First-principles data

Mn2FeAl3 in P4/mmm, (100) surface, ending in Mn2Fe over 3 Al and, on the other side, ending in 3 Al over Mn2Fe | r²SCAN | avg. surface energy γ$_{s}$ 2.00 J m⁻² | tensile surface stress averaged over both faces and all in-plane directions 0.8 N/m
Ta$_{2}$MoO$_{6}$ in C2/m, #12, (110) surface plane, terminated by O over O and Ta, from the bulk band edges | HSE | conduction band minimum below the vacuum level 3.30 eV
VO$_{2}$(B) | r²SCAN | spontaneous magnetization 0.34 T | DOS spin polarization at E$_{F}$ 100 %
InAlSb$_{2}$ in R3m, #160, (01-18) surface plane, terminated by InAlSb$_{2}$ over InAlSb$_{2}$, from the bulk band edges | HSE | conduction band minimum below the vacuum level 3.75 eV
A15 V3Au in Pm-3n, V migration by the vacancy mechanism, path: the easiest | r²SCAN on a learned potential's paths | E$_{mig}$ 0.99 eV
KBH4 in P42/nmc, (110) surface, ending in 2 H over KB | r²SCAN | H surface-atom displacement along the outward normal, referenced to the slab center 0.02 angstrom
Ca$_{3}$SbBO$_{3}$ in P6$_{3}$/mmc, #194, Li substitutional on Ca, 4f site at (1/3, 2/3, 0.61), at the chemical potential limit minimizing the defect formation energy | r²SCAN with HSE06 band edges (remark: further charges may be stable) | defect formation energy of the 0 charge state for E$_{F}$ at the valence band edge 0.78 eV | defect formation energy of the -1 charge state for E$_{F}$ at the valence band edge 1.64 eV
TbAl2 in Fd-3m, (100) surface, ending in half a plane of Al over Tb | r²SCAN | γ$_{surf}$ 1.52 J m⁻²
Pb(OH)Cl in C2/m, #12, C substitutional on O | r²SCAN+rVV10 with HSE06 band edges | (4+/3+) CTL above the VBM 1.05 eV | (4+/3+) CTL below the CBM 2.73 eV | (3+/2+) CTL above the VBM 1.07 eV | (3+/2+) CTL below the CBM 2.71 eV | (2+/+) CTL above the VBM 1.46 eV | (2+/+) CTL below the CBM 2.32 eV
Cu$_{2}$CdGeTe$_{2}$Se$_{2}$ in Fmm2, #42, Sb substitutional on Ge, at the defect's most favorable μ limit | r²SCAN+rVV10 with HSE06 band edges | defect formation energy of the +1 charge state for E$_{F}$ at the valence band edge 0.68 eV | defect formation energy of the 0 charge state for E$_{F}$ at the valence band edge 1.13 eV | defect formation energy of the -1 charge state for E$_{F}$ at the valence band edge 1.82 eV
CaY$_{5}$Se$_{6}$ in C2/m, #12, (10-1) surface plane, terminated by CaY$_{5}$Se$_{6}$ over CaY$_{5}$Se$_{6}$ | r²SCAN | Y surface-atom displacement along the outward normal, referenced to the slab center -0.22 angstrom | Ca surface-atom displacement along the outward normal, referenced to the slab center -0.03 angstrom
HfS$_{2}$ in Fd-3m, #227, Al substitutional on Hf, at the defect's most favorable μ limit | r²SCAN with HSE06 band edges | defect formation energy of the +1 charge state for E$_{F}$ at the valence band edge 1.10 eV | defect formation energy of the -1 charge state for E$_{F}$ at the valence band edge 1.73 eV